DFT results

According to r2SCAN+rVV10, the band of the antisymmetric Hf-O stretch of O bonded to four Hf (one mode per cell) at the reacting site before the step O-H* + O-Hf(OH)3* → (O)2Hf(OH)2* + H2O (earlier: HfCl4 binds at O-H and loses Cl as HCl, then H2O replaces the grafted group's Cl with OH, releasing HCl (three times)) on hydroxylated monoclinic HfO2(-111), with 2.3 terminal OH and 2.3 bridging OH per nm² (1.3 nm² cell) (remark: less sure, as it couples to atoms that were held) has a share of the named motion in the band of 66 %.

At the r2SCAN+rVV10 level, the band of the twist of SiH2 bonded to two O (mixed with the bend of OH bonded to two Zn; one mode per cell) at the reacting site after the step O-H* + O-SiH3* → (O)2SiH2* + H2 (earlier: SiH3(NiPr2) binds at O-H and loses NiPr2 as HNiPr2) on amorphous InGaZnO$_4$ with a surface OH density of 6.9 nm⁻² (computational cell 1.2 nm² in area) (remark: one small patch, and a learned potential made the glass; the product may have lower forms) shows a share of the named motion in the band of 76 %.

At the r2SCAN+rVV10 level, the band of the symmetric Si-C stretch of CH3 bonded to Si (mixed with the symmetric Si-O stretch of O bonded to two Si; one mode per cell) at the reacting site before the step O-SiMe3* + AlMe2(OiPr) → O-AlMe(OiPr)* + SiMe4 (earlier: SiMe3(NMe2) binds at O-H and loses NMe2 as HNMe2) on (101) surface of α-cristobalite SiO$_2$ with 4.9 Q³ silanols/nm² (computational cell 1.6 nm² in area) (remark: less sure, as it couples to atoms that were held) shows a share of the named motion in the band of 72 %.

According to r2SCAN+rVV10, the band of the rock of CH3 bonded to C (mixed with the twist of CH2 bonded to C and Zn; the 3rd highest in wavenumber of 4 such; 3 modes per cell) at the reacting site after the step ZnEt2 → ZnEt* + Et* on bare Rh(111) (1.0 nm² cell) (remark: the product may have lower forms) has a share of the named motion in the band of 55 %.

At the r2SCAN+rVV10 level, the band of the Si-Si stretch of SiH bonded to two Cl and Si (mixed with the symmetric Si-Cl stretch of Cl bonded to Si; motion of the slab's own bonds; one mode per cell) at the reacting site after the step SiH2Cl2(g) → SiHCl2* + H* (at two neighbouring top atoms (bare Si and bare Si)) on otherwise hydrogen-terminated Si(111) surface (computational cell 1.2 nm² in area) (remark: the product may have lower forms; less sure, as it couples to atoms that were held) shows a share of the named motion in the band of 42 %.

At the r2SCAN+rVV10 level, the band of the antisymmetric Al-O stretch of OH bonded to three Al (mixed with the skeletal bend at Al bonded to six O; one mode per cell) at the reacting site after the step O-SiMe3* + AlMe3 → O-AlMe2* + SiMe4 (earlier: SiMe3(NMe2) binds at O-H and loses NMe2 as HNMe2) on hydroxylated α-Al2O3(0001), with 15.3 bridging OH per nm² (1.4 nm² cell) (remark: the product may have lower forms; less sure, as it couples to atoms that were held) shows a share of the named motion in the band of 33 %.

At the r2SCAN+rVV10 level, the band of the Si-N stretch of NH2 bonded to Si (mixed with the motion of the slab's own bonds; the lower in wavenumber of 2 such; one mode per cell) at the reacting site after the step N-H* + Hf(NMe2)4 → N-Hf(NMe2)3* + HNMe2 on β-Si$_3$N$_4$(0001) covered with NH$_2$ (6.0 nm⁻²) and NH (6.0 nm⁻²) (computational cell 1.5 nm² in area) (remark: the product may have lower forms; less sure, as it couples to atoms that were held) shows a share of the named motion in the band of 79 %.

At the r2SCAN+rVV10 level, the band of the Hf-Cl stretch of Cl bonded to Hf (mixed with the Hf-O stretch of O bonded to Hf and three Zr; one mode per cell) at the reacting site after the step O-H* + O-HfCl3* → (O)2HfCl2* + HCl (earlier: HfCl4 binds at O-H and loses Cl as HCl) on hydroxylated monoclinic ZrO$_2$($\bar{1}$11) (bridging OH density 4.5 nm⁻²) (computational cell 1.3 nm² in area) (remark: the product may have lower forms; less sure, as it couples to atoms that were held) shows a share of the named motion in the band of 52 %.

According to r2SCAN+rVV10, the band of the rock of CH3 bonded to In and Mo (mixed with the Mo-C stretch of CH3 bonded to In and Mo; the lower in wavenumber of 2 such; one mode per cell) at the reacting site after the step InMe3 → InMe2* + Me* on bare Mo(110) (1.1 nm² cell) (remark: the product may have lower forms) has a share of the named motion in the band of 77 %.

At the r2SCAN+rVV10 level, the band of the rock of CH3 bonded to C (mixed with the C-C stretch of CH3 bonded to C; the 3rd highest in wavenumber of 5 such; 4 modes per cell) at the reacting site after the step SiH3(NiPr2) → SiH3* + NiPr2* on uncovered (0001) face of ruthenium (computational cell 1.0 nm² in area) (remark: the product may have lower forms) shows a share of the named motion in the band of 65 %.

At the r2SCAN+rVV10 level, the band of the rock of CH3 bonded to N (the highest in wavenumber of 4 such; one mode per cell) at the reacting site after the step SiMe3(NMe2) → SiMe3* + NMe2* on uncovered (111) face of aluminum (computational cell 1.1 nm² in area) (remark: the product may have lower forms) shows a share of the named motion in the band of 68 %.

According to r2SCAN+rVV10, the band of the bend of OH bonded to Al (mixed with the Al-O stretch of OH bonded to Al; one mode per cell) at the reacting site after the step O-H* + Hf(NMe2)4 → O-Hf(NMe2)3* + HNMe2 on AlN(10$\bar{1}$0) passivated with one OH group on every outermost Al and one H atom on every outermost N (computational cell 0.9 nm² in area) (remark: noisy force constants; the product may have lower forms) has a share of the named motion in the band of 72 %.